First-principles data

At the r2SCAN+rVV10 level, O diffusion along the coincidence interface of Rh(111) with two sheets of graphene (matched at 13:16 surface cells, rotated by 13.9°, graphene strained by -1.6% and -1.6%) (remark: the same calculation in r2SCAN missed its lab check; an idealized interface) shows an O interstitial migration barrier along [1̄01] of 0.82 eV and an O interstitial migration barrier along [12̄1] of 0.82 eV. According to scalar-relativistic ωB97M-V, the Li–Y pair (neutral atoms, isolated) (lowest state found, referenced to the free atoms) (remark: not checked against measurements) has an interaction energy at a separation of 0.1 Å of 8118.5 eV, an interaction energy at a separation of 0.125 Å of 5621.6 eV, an interaction energy at a separation of 0.15 Å of 4068.4 eV, an interaction energy at a separation of 0.2 Å of 2353.3 eV, an interaction energy at a separation of 0.25 Å of 1513.8 eV and an interaction energy at a separation of 0.3 Å of 1048.7 eV.